Simulation summary

[r²SCAN molecular dynamics] F-terminated Si(100)-(2×1) (one F per dimer atom), one impact of a neutral 5 eV Cl atom, perpendicular incidence, target point 0.1 Å from the highest Si, line 0.59 Å from F lying 1.5 Å above the top and 0.10 Å from Si lying at the top, substrate at 0 K, depth zero at the host's highest atom and negative above it (remark: one trajectory, not a mean): r(projectile–nearest atom) at t = 1.3 fs = 3.24 Å, r(projectile–nearest atom) at t = 13.2 fs = 2.63 Å, r(projectile–nearest atom) at t = 25.4 fs = 2.05 Å, r(projectile–nearest atom) at t = 35.5 fs = 1.79 Å, r(projectile–nearest atom) at t = 42.6 fs = 1.91 Å, r(projectile–nearest atom) at t = 67.6 fs = 2.64 Å
[r²SCAN molecular dynamics] monoclinic HfO₂(1̄11) after fluorination to a coverage of 18.3 F/nm², one impact of a neutral 50 eV Ne atom, normal incidence, impact parameters 1.14 Å to F (1.0 Å above the surface) and 1.30 Å to Hf (0.5 Å below), slab at 0 K, depth measured from the topmost host atom, positive inward (remark: one trajectory, not a mean): r(projectile–nearest atom) at t = 435 fs = 2.17 Å